| Compound | Space group | Theory | Remark | Result |
|---|---|---|---|---|
| Sc5Mg2NiPd2 | P4/mbm | r2SCAN | - | formation energy per atom -0.46 eV atom⁻¹ |
| Fe3CoP2 | Pmc21 | r2SCAN + spin-orbit coupling | - | Co orbital moment for magnetization along the a axis 0.053 μB; orbital magnetic moment of cobalt with spins along the b axis 0.047 μB |
| Ni12GaAs3 | P4/mmm | r2SCAN | - | main component V_zz of the EFG tensor at Ga 0.02 ×10²¹ V/m² |
| NaRuO2F2 | P21/c | r2SCAN | - | T_N 303 K; mean-field critical temperature 797 K; asymptotic Curie temperature -873 K; magnon bandwidth 234 meV; maximum magnon propagation speed 70 km/s |
| Ba2AtBrF2 | P4mm | r2SCAN+rVV10 | - | main component V_zz of the EFG tensor at At 5.46 ×10²¹ V/m²; η_Q(At) 0.00; main component V_zz of the EFG tensor at Br -4.70 ×10²¹ V/m²; η_Q(Br) 0.00; absolute value of eQV_zz/h at the bromine nucleus 35.1 MHz; highest-frequency Br NQR line 17.6 MHz |
| Cs3LaTm2Se6 | C2/m | HSE06 | 4f levels left out | computed E_g (direct) 3.08 eV |
| ZrNiPtIn | F-43m | r2SCAN | metallic, and in good metals electrons carry most of the heat | ratio of bulk modulus to shear modulus 4.52; longitudinal wave velocity 4.33 km/s; shear sound velocity 1.79 km/s; average sound velocity 2.02 km/s; θ_Debye 235 K; κ_min 0.67 W/mK |
| C6H8O3 | P21/c | HSE06 | - | computed E_g (direct) 5.27 eV; computed band-gap energy (incl. SOC) 5.27 eV |